LaPd₆Bi (space group P4/mmm, No. 123), (001) surface, 2 Pd termination above LaPd
functional: r2SCAN
work function φ: 4.77 eV

Sc₅Ti₃N₈ (space group R3̄m, No. 166), (101̄1) surface, half a plane of Sc₂Ti₂ termination above 4 N
functional: r2SCAN
work function φ: 3.52 eV

MnAl₂Si (space group P6₃/mmc, No. 194), (0001) surface, Al termination above MnSi
functional: r2SCAN
work function φ: 3.70 eV

Fe5Co (space group Cmmm), (130) surface, ending in 3 Fe over Fe2Co
functional: r2SCAN
work function φ: 3.71 eV

LaRu₄Sb₁₂ (space group Im3̄, No. 204), (100) surface, LaSb₄ termination above 4 Sb
functional: r2SCAN
work function φ: 4.39 eV

CaCu5-type SrCu₅, (0001) surface, 3 Cu termination above SrCu₂
functional: r2SCAN
work function φ: 4.28 eV

orthorhombic YPdAl, (100) surface, Y termination above Al
functional: r2SCAN
work function φ: 2.86 eV

Ta₂FeB₂ (space group P4/mbm, No. 127), (110) surface, half a plane of B termination above Ta
functional: r2SCAN
work function φ: 4.60 eV

Y₆Si₂TeSe₃ (space group C2/m, No. 12), (100) surface, Se termination above Y₂Si
functional: r²SCAN+rVV10
work function φ: 3.53 eV

Ga2VO4 (space group Imma), (011) surface, ending in Ga over Ga and O
functional: r2SCAN
work function φ: 5.11 eV

Ti2Sn3 (space group Cmce), (010) surface, ending in Sn over Ti, Sn, Ti, Sn and Sn
functional: r2SCAN
work function φ: 4.40 eV

C12A7 electride (Ca₆Al₇O₁₆), (110) surface, O termination above CaAlO
functional: r2SCAN
work function φ: 2.79 eV
lab value: Ca6Al7O16 (C12A7 electride, I-43d): work function = 2.4 eV